Calculated properties

At the MS-PBEl level, monoclinic Al₄O₂PbTi₁₁ (#6) (far configuration) shows a computed gap between filled and empty levels of 0.000 eV.
According to GGA-PBEsol, rhenium on the niobium site in monoclinic LaNbO₄ (substituted fraction x = 1/4) has a computed gap between filled and empty levels of 0.469 eV.